Calculated properties

OH-covered amorphous SiO2 (4.1 nm⁻²), etch step (*O)2SiF2 + HCl(g) → (*O)SiClF2 + *OH (HCl breaking the Si-O back bond; once the site has reacted with 1 HF), Si site with initial d(Si–F) = 1.57, 1.58 Å and d(Si–O) = 1.59, 1.61 Å, 1.45 nm² supercell by transition-state theory on rev-vdW-DF2//r2SCAN+rVV10 (remark: r2SCAN+rVV10 missed its lab check on barriers; one patch of a glass that a learned potential made; one site of one small amorphous model; the surface is metastable, as it has a lower form) => log10 of the rate of crossing the barrier in s⁻¹ (from the gas at 1 Torr, per free site, 25 °C) -13.7, log10 of the rate of crossing the barrier in s⁻¹ (from the gas at 1 Torr, per free site, 250 °C) -6.9, log10 of the rate of crossing the barrier in s⁻¹ (from the gas at 1 Torr, per free site, 600 °C) -3.1, log10 of the rate constant of crossing the barrier in s⁻¹ (from the adsorbed state, 25 °C) -10.1, log10 of the rate constant of crossing the barrier in s⁻¹ (from the adsorbed state, 250 °C) -0.8, log10 of the rate constant of crossing the barrier in s⁻¹ (from the adsorbed state, 600 °C) 4.2
Si(100)-(2×1):F with one F on each dimer atom, etch step (*Si)2(*SiF)Si• + COF2(g) → (*Si)2(*SiF)SiF + COF(g) (the dangling bond taking F from COF2), surface area of 1.18 nm² per cell by transition-state theory on RPBE//r2SCAN+rVV10 (remark: r2SCAN+rVV10 missed its lab check on barriers; semilocal DFT tends to lower or remove radicals' barriers) => log10 of the rate of crossing the barrier in s⁻¹ (from the gas at 1 Torr, per free site, 25 °C) -19.2, log10 of the rate of crossing the barrier in s⁻¹ (from the gas at 1 Torr, per free site, 250 °C) -9.9, log10 of the rate of crossing the barrier in s⁻¹ (from the gas at 1 Torr, per free site, 600 °C) -4.7
Si0.5Ge0.5(100)-(2×1), with one Cl on each dimer atom, etch step (*Ge)2GeCl2 + Cl2(g) → (*Ge)GeCl3 + *GeCl (Cl2 breaking the Ge-Ge back bond; once the site has reacted with 1 Cl2), at a site where one Ge atom starts bonded to Cl at 2.14, Cl at 2.25, Ge at 2.43, Ge at 2.53 Å, 1.22 nm² cell by transition-state theory on rev-vdW-DF2//r2SCAN+rVV10 (remark: r2SCAN+rVV10 missed its lab check on barriers; a lower path may exist; includes the strain of a crowded layer; one random arrangement of the alloy) => log10 of the rate of crossing the barrier in s⁻¹ (from the gas at 1 Torr, per free site, 25 °C) -3.3, log10 of the rate of crossing the barrier in s⁻¹ (from the gas at 1 Torr, per free site, 250 °C) -0.8, log10 of the rate of crossing the barrier in s⁻¹ (from the gas at 1 Torr, per free site, 600 °C) 0.6, log10 of the rate constant of crossing the barrier in s⁻¹ (from the adsorbed state, 25 °C) 4.2